DFT results

Formula  Symmetry  Case  Theory  Result
Cu4SnSiO8  P2/m  -3% biaxial strain in the (001) plane  PET-OMat-S (machine-learned potential)  energy difference ΔE with respect to the unstrained lattice 15.83 meV atom⁻¹; mean in-plane normal stress in the tension-positive convention -8.306 GPa
LaRh₃Ga₂  P6/mmm, #191  -2% equibiaxial strain in (0001)  MACE-MPA-0 (machine-learned potential)  energy difference ΔE with respect to the unstrained lattice 10.74 meV atom⁻¹; mean in-plane normal stress in the tension-positive convention -5.016 GPa
MnBiS₂Cl  C2/m, #12  +1% equibiaxial strain in (001)  SevenNet-0 (machine-learned potential)  energy difference ΔE with respect to the unstrained lattice 0.985 meV atom⁻¹; mean in-plane normal stress in the tension-positive convention 0.670 GPa
Si₂CN₄  Aea2, #41  -1.2% equibiaxial strain in (001)  GFN1-xTB (tight binding)  energy difference ΔE with respect to the unstrained lattice 4.134 meV atom⁻¹; mean in-plane normal stress in the tension-positive convention -3.859 GPa
HgZn₂SeTe₂  P3m1, #156  -2.4% equibiaxial strain in (0001)  PBE+D3  energy difference ΔE with respect to the unstrained lattice 9.112 meV atom⁻¹; mean in-plane normal stress in the tension-positive convention -2.166 GPa
bismuth oxide fluoride  R-3m, #166  -3.6% equibiaxial strain in (0001)  SevenNet-l3i5 (machine-learned potential)  energy difference ΔE with respect to the unstrained lattice 18.09 meV atom⁻¹; mean in-plane normal stress in the tension-positive convention -5.044 GPa
In₆P₅As  C222, #21  (001)-plane biaxial strain: +2.4%, cell clamped out of plane  GFN1-xTB (tight binding)  energy difference ΔE with respect to the unstrained lattice 12.79 meV atom⁻¹; mean in-plane normal stress in the tension-positive convention 3.005 GPa
cubic lanthanum aluminum oxide  -  +2% equibiaxial strain in (111)  PBE  energy difference ΔE with respect to the unstrained lattice 11.37 meV atom⁻¹; mean in-plane normal stress in the tension-positive convention 8.107 GPa
ordered W₀.₅Mo₀.₅S₁.₅Te₀.₅  P3m1, #156  -1.5% equibiaxial strain in (0001)  PET-OMAD-S+D3(BJ) (machine-learned potential)  energy difference ΔE with respect to the unstrained lattice 6.852 meV atom⁻¹; mean in-plane normal stress in the tension-positive convention -4.172 GPa
CDP  P2₁, #4  (001)-plane biaxial strain: -2.4%, cell clamped out of plane  PBEsol  energy difference ΔE with respect to the unstrained lattice 5.603 meV atom⁻¹; mean in-plane normal stress in the tension-positive convention -2.271 GPa
ordered In₀.₅Ga₀.₅As  P3m1, #156  +0.8% equibiaxial strain in (0001)  MACE-MPA-0 (machine-learned potential)  energy difference ΔE with respect to the unstrained lattice 1.191 meV atom⁻¹; mean in-plane normal stress in the tension-positive convention 0.876 GPa
γ-TiCu  P4/nmm  +2.25% biaxial strain in the (001) plane  PET-OMAD-S (machine-learned potential)  energy difference ΔE with respect to the unstrained lattice 8.970 meV atom⁻¹; mean in-plane normal stress in the tension-positive convention 4.588 GPa
Ni₃Al₂  P4/mmm, #123  (001)-plane biaxial strain: +2.25%, cell clamped out of plane  PET-OMat-S (machine-learned potential)  energy difference ΔE with respect to the unstrained lattice 11.71 meV atom⁻¹; mean in-plane normal stress in the tension-positive convention 6.754 GPa
ordered Si₀.₅Ge₀.₂₅Sn₀.₂₅  P3m1, #156  +1.6% equibiaxial strain in (11-20)  SevenNet-l3i5 (machine-learned potential)  energy difference ΔE with respect to the unstrained lattice 4.208 meV atom⁻¹; mean in-plane normal stress in the tension-positive convention 1.676 GPa
IrCoAl2  P4/mmm  +3.6% uniaxial strain along [001], other dimensions held  CHGNet 0.3.0 (machine-learned potential)  energy difference ΔE with respect to the unstrained lattice 9.929 meV atom⁻¹; σ_uniaxial (tensile > 0) 6.997 GPa
LaCuSTe  P2₁/c, #14  +1.5% equibiaxial strain in (010)  CHGNet 0.3.0 (machine-learned potential)  energy difference ΔE with respect to the unstrained lattice 1.758 meV atom⁻¹; mean in-plane normal stress in the tension-positive convention 0.775 GPa